DFT results

Ga3B15P16O2 (Cm), middle pair | LDA (remark: doubtful: it includes the strain energy of another functional's geometry) | energy of the pair relative to the two isolated defects: -4.712 eV
Zn₅SeTe₄ (I4̄m2) | HISS | computed E_g: 2.39 eV
Ca₃YZr₂N₆(010) slab (C2/m), t_film = 5.0 Å | HSE06 | computed E_g: 0.00 eV
Ta₄SbS₇ (P3̄m1), dopants on mutually distant sites | HSE03+SOC (remark: doubtful: it includes the strain energy of another functional's geometry) | energy of the pair relative to the two isolated defects: 0.124 eV
CaPbTi2O6 (Amm2), neutral Ti interstitial, 40-atom cell | HISS | computed maximum bandgap in the neighbourhood of the Fermi energy: 2.113 eV | computed energy gap between occupied and unoccupied states: 0.934 eV | largest atomic spin magnetic moment: 1.007 Bohr magnetons
MgYCu (C2/m) | MGGAC | average DOS within approximately ±0.4 eV of the Fermi level: 0.655 states/eV per atom
Sr₂P(112̄0) slab (R3̄m), t_film = 11.1 Å | vdW-DF3-opt1 (remark: doubtful: it includes the strain energy of another functional's geometry) | surface formation energy: 0.63 J/m2
Sr2Ag2Ge (C2/c), (100) surface, 9.8 Å film | HSE12s (remark: doubtful: it includes the strain energy of another functional's geometry) | surface formation energy: 0.65 J/m2
Ca₃S₅O (Imm2) | r2SCAN | ΔE_f: -1.61 eV per atom
MgHfNiZn (F4̄3m) | r2SCAN | a-axis length: 6.310 Å | mass per unit volume: 8.640 g/cc | average nearest-neighbor distance ⟨d_NN⟩: 2.732 Å | shortest interatomic distance: 2.732 Å
Sc₂ZrIn(100) slab (I4/mmm), t_film = 8.8 Å | MACE-MPA-0 (machine-learned potential) | surface formation energy: 1.26 J/m2
Y₂NiZn(110) slab (Fm3̄m), t_film = 9.7 Å | PBEsol | surface formation energy: 1.11 J/m2